Simulation summary

gas-phase protolysis TiCpCl3 + HCl → TiCl4 + CpH by ωB97M-V//ωB97X-D3(BJ) (remark: this method missed its lab check on transition metals' reaction enthalpies) -> heat of reaction ΔH at 298 K 34.5 kJ/mol, Gibbs free energy of reaction at 100 °C and 1 bar 30.2 kJ/mol, Gibbs free energy of reaction at 200 °C and 1 bar 29.1 kJ/mol, Gibbs free energy of reaction at 300 °C and 1 bar 28.2 kJ/mol, Gibbs free energy of reaction at 400 °C and 1 bar 27.4 kJ/mol
the gas-phase oxidative addition IrCl3 + SiH2Cl2 → Ir(SiH2Cl)Cl4 by ωB97M-V//ωB97X-D3(BJ) (remark: this method missed its lab check on transition metals' reaction enthalpies; a species has a lower, rearranged form; strong spin-orbit coupling is left out; an atom bridges the metal and another atom in the product) -> heat of reaction ΔH at 298 K -7.5 kJ/mol, Gibbs free energy of reaction at 100 °C and 1 bar 58.3 kJ/mol, Gibbs free energy of reaction at 200 °C and 1 bar 76.5 kJ/mol, Gibbs free energy of reaction at 300 °C and 1 bar 94.6 kJ/mol, Gibbs free energy of reaction at 400 °C and 1 bar 112.5 kJ/mol
the gas-phase abstraction Nb(CH3O)5 + CH3 → Nb(CH3O)4(HCHO) + CH4 by r²SCAN-D4//ωB97X-D3(BJ) (remark: the same calculation in ωB97M-V missed its lab check on transition metals' reaction enthalpies) -> heat of reaction ΔH at 298 K -56.3 kJ/mol
gas-phase protolysis Ti(N(CH3)2)2Cl2 + HI → Ti(N(CH3)2)Cl2I + HN(CH3)2 by CCSD(T)//ωB97X-D3(BJ) (remark: the same calculation in ωB97M-V missed its lab check on transition metals' reaction enthalpies) -> heat of reaction ΔH at 298 K -38.4 kJ/mol
gas-phase oxidative addition Ru(C2H5)Cp(CO) + HF → RuH(C2H5)CpF(CO) by PBE0-D3(BJ)//ωB97X-D3(BJ) (remark: the same calculation in ωB97M-V missed its lab check on transition metals' reaction enthalpies; a species has a lower, rearranged form; the path may end in a higher isomer of the product) -> heat of reaction ΔH at 298 K 36.8 kJ/mol
vapor-phase conversion of SnH<sub>3</sub>(CH<sub>3</sub>) and BH<sub>3</sub> into SnH<sub>4</sub> and BH<sub>2</sub>CH<sub>3</sub> by exchange of ligands by ωB97M-V//ωB97X-D3(BJ) (remark: not checked against measurements) -> heat of reaction ΔH at 298 K -35.1 kJ/mol, Gibbs free energy of reaction at 100 °C and 1 bar -36.8 kJ/mol, Gibbs free energy of reaction at 200 °C and 1 bar -37.2 kJ/mol, Gibbs free energy of reaction at 300 °C and 1 bar -37.5 kJ/mol, Gibbs free energy of reaction at 400 °C and 1 bar -37.9 kJ/mol
gas-phase protolysis Ir(MeCp)(chd) + HBr → Ir(chd)Br + MeCpH, MeCpH: 1-methylcyclopentadiene, chd: 1,3-cyclohexadiene by r²SCAN-D4//ωB97X-D3(BJ) (remark: the same calculation in ωB97M-V missed its lab check on transition metals' reaction enthalpies) -> heat of reaction ΔH at 298 K 73.7 kJ/mol
gas-phase reaction CH3CH2NCH2 → C2H4 + CH2NH by PBE0-D3(BJ) (remark: not checked against measurements) -> ΔH<sub>rxn</sub> at 298 K 107.1 kJ/mol, molar reaction entropy at 298 K, 1 bar 149 J/(mol K)
gas-phase oxidative addition NbHCp2 + N2H4 → NbH(NH2)2Cp2 by PW6B95-D3(BJ)//ωB97X-D3(BJ) (remark: the same calculation in ωB97M-V missed its lab check on transition metals' reaction enthalpies) -> heat of reaction ΔH at 298 K -196.3 kJ/mol
vapor-phase conversion of CuI and Al(CH<sub>3</sub>)<sub>2</sub>Cl into CuCl and Al(CH<sub>3</sub>)<sub>2</sub>I by exchange of ligands by ωB97M-V//ωB97X-D3(BJ) (remark: not checked against measurements) -> heat of reaction ΔH at 298 K 55.6 kJ/mol, Gibbs free energy of reaction at 100 °C and 1 bar 55.5 kJ/mol, Gibbs free energy of reaction at 200 °C and 1 bar 55.6 kJ/mol, Gibbs free energy of reaction at 300 °C and 1 bar 55.7 kJ/mol, Gibbs free energy of reaction at 400 °C and 1 bar 55.7 kJ/mol
gas-phase formation of Hf(NH<sub>2</sub>)<sub>3</sub>Cl and HCl from Hf(NH<sub>2</sub>)<sub>2</sub>Cl<sub>2</sub> and NH<sub>3</sub> by protonolysis by r²SCAN-D4//ωB97X-D3(BJ) (remark: the same calculation in ωB97M-V missed its lab check on transition metals' reaction enthalpies) -> heat of reaction ΔH at 298 K 96.0 kJ/mol
gas-phase protolysis Pt(CH3)2(cod) + HBr → Pt(CH3)(cod)Br + CH4, cod: 1,5-cyclooctadiene by PBE0-D3(BJ)//ωB97X-D3(BJ) (remark: the same calculation in ωB97M-V missed its lab check on transition metals' reaction enthalpies) -> heat of reaction ΔH at 298 K -144.4 kJ/mol